First-principles data

compound, symmetry, case, theory, remark, result
substitutional Al at the Ta site in an amorphous SiO2 stack between TaN(001) electrodes with 4.0 extra O/nm², -, "2.1 Å from the terminating plane of the electrode at interface 1, local bonding 5 N + 1 O, density per area 8.0×10¹³ cm⁻²", HSE06, one site in one model; the defect moves or rebonds away from this site; includes another atom's leaving its site, Bader charge of the Al atom 2.56 e
Aurivillius-phase strontium bismuth tantalate, Cmc21, Al-on-Ta substitution, r²SCAN, this charge state isn't settled, Bader charge on Al for defect charge state q = +4 2.60 e; Bader charge on Al for defect charge state q = +2 2.60 e; Bader charge on Al for defect charge state q = +1 2.61 e
α-Al2O3(0001) slab with a fluorinated surface holding 10.2 F per nm², -, "top Al atom (originally bonded to 3 F and 3 O) carrying 1 CH3COO (the surface has 1 F fewer), 1.37 nm² cell of a rebuilt version of the surface", r2SCAN+rVV10, "the surface has many rebuilt forms, and lower ones may exist", Bader charge of the Al atom 2.62 e; sum of the Bader charges of the ligands -0.83 e; outward relaxation of the Al atom 0.07 Å; minimum Al-surface bond length 1.76 Å; residual coordination number of the Al atom to the surface 5
polar orthorhombic hafnium oxide, Pca21, interstitial Al atom, r²SCAN, -, Bader charge on Al for defect charge state q = -2 1.94 e; Bader charge on Al for defect charge state q = -3 1.92 e